DFT results

## CaBePH [P3m1]
PBEsol results
bulk modulus K: 75 GPa

## Mg₂GaSi [C2]
r2SCAN results
calculated Eg: 0.00 eV